LuHOSe (P21/m), (010) surface, 7.8 Å film by AM05 (remark: doubtful: it includes the strain energy of another functional's geometry) => surface energy γ 0.71 J/m²
ordered Hg0.2Zn0.8Te(100) (I-4m2, tetragonal), 6.5 Å thick layer by PBEsol => surface energy γ 0.31 J/m²
YSc4AlN6 (Pmmm, orthorhombic), substitutional Pb impurity at the Sc site (site 1 of 2), 1 of 8 replaced by r2SCAN => unit-cell edge length a 3.189 angstrom, length of lattice vector b 4.614 angstrom, c lattice constant 9.718 angstrom, mean dopant–neighbour distance over the 6 closest atoms 2.488 angstrom, atomic volume change ΔΩ/Ω_0 3.165 %
rhombohedral perovskite LaCuO3, substitutional Te impurity at the Cu site, 1 of 8 replaced by PBEsol => density of states N(E) averaged over approximately E_F ± 0.4 eV 0.272 states/eV per atom
CaAuBi (F-43m), (110) surface, 4.8 Å film by HSE12s => IP 3.27 eV
Ba3Sr2Sb3 (P63/mcm, hexagonal), substitutional Y impurity at the Sr site, 1 of 12 replaced by PBEsol => density of states N(E) averaged over approximately E_F ± 0.4 eV 0.550 states/eV per atom
Ru2Co2NiRh (Pmm2, orthorhombic) by PBEsol => unit-cell edge length a 2.603 angstrom, length of lattice vector b 3.627 angstrom, c lattice constant 7.647 angstrom, theoretical density 11.08 g/cm3, average nearest-neighbor distance ⟨d_NN⟩ 2.452 angstrom, average distance from Ni to its 12 nearest neighbors 2.560 angstrom
Ta2Mo3 (R-3m) by PET-OMat-S (machine-learned potential) => G_VRH 88.58 GPa, E_VRH 235.5 GPa, elastic modulus C11 344.3 GPa, elastic modulus C12 168.5 GPa, elastic modulus C13 183.0 GPa, elastic modulus C33 316.0 GPa
AuAlS2(110) (P2/c, monoclinic), 9.4 Å thick layer by LDA => CBM depth below vacuum 4.79 eV
V3Cr5 (Im-3m, cubic), neutral Cr vacancy (next to 2 Cr and 6 V), supercell size: 32 atoms by r2SCAN => density of states N(E) averaged over approximately E_F ± 0.4 eV 0.860 states/eV per atom
CoNiZn2 (Fm-3m), (110) surface, 4.0 Å film by vdW-DF2 => electron work function 3.79 eV
KMnF3 (I4/mcm), Fe substituting for Mn, 1 in 8 by PBEsol+DMFT => largest long-lived d-shell local moment in the paramagnetic state 4.910 μB, largest instantaneous d-shell magnetic moment 4.918 μB
Nb3Te4 (P63/m), Na substituting for Nb, 1 in 18 by HSE06 => substitutional energy 0.71 eV
Au3Cu7Ga4 (P-1, triclinic), neutral Cu vacancy (next to 1 Au, 6 Cu and 4 Ga), supercell size: 28 atoms by HSE06 => density of states N(E) averaged over approximately E_F ± 0.4 eV 0.241 states/eV per atom
CaTa2NbO8 (Cm, monoclinic) by r2SCAN => theoretical density 5.991 g/cm3, average nearest-neighbor distance ⟨d_NN⟩ 1.948 angstrom, unit-cell edge length a 13.20 angstrom, length of lattice vector b 3.911 angstrom, c lattice constant 6.933 angstrom, lattice parameter β (conventional cell) 105.3 °
BaAg7Zn5 (Cm), In substituting for Ag (next to 6 Ag, 2 Ba and 4 Zn), 1 in 14 by PBEsol => density of states N(E) averaged over approximately E_F ± 0.4 eV 0.357 states/eV per atom
NaAuC2 (P4/mmm, tetragonal) by r2SCAN => calculated band gap 1.31 eV
perovskite InCrO3(100), 8.0 Å thick layer by HSE06 (remark: not the ground state) => IP 6.33 eV
fergusonite gadolinium tantalate (C2/c, monoclinic) by DSH => calculated largest gap near E_F 6.569 eV, calculated HOMO-LUMO energy gap ΔE_HL 6.569 eV, highest spin magnetic moment among all atomic sites 6.984 μB
CaInAs (P4/nmm, tetragonal) by OFR2 (remark: doubtful: it includes the strain energy of another functional's geometry) => formation energy -0.79 eV atom⁻¹
Y6GaAs2(10-10) (P-62m, hexagonal), 13.6 Å thick layer by r2SCAN => average nearest-neighbor distance ⟨d_NN⟩ 2.948 angstrom, slab thickness between the outermost nuclei 11.88 angstrom, shortest interatomic distance d_min 2.838 angstrom
Na2Li2NpO5 (Cm, monoclinic), substitutional Pt impurity at the Na site (site 1 of 2), 1 of 8 replaced by PBEsol => unit-cell edge length a 10.46 angstrom, length of lattice vector b 4.434 angstrom, c lattice constant 7.521 angstrom, mean dopant–neighbour distance over the 6 closest atoms 2.337 angstrom, atomic volume change ΔΩ/Ω_0 1.444 %
HgZn3Se2Te2 (P3m1, trigonal), substitutional Bi impurity at the Se site (next to 4 Zn), 1 of 8 replaced by HSE06 (remark: doubtful) => total magnetic moment per cell 0.000 μB, highest spin magnetic moment among all atomic sites 0.074 μB
In3Se4(110) (C2/m, monoclinic), 11.4 Å thick layer by SCAN+rVV10 (remark: doubtful: it includes the strain energy of another functional's geometry) => surface energy γ 0.34 J/m²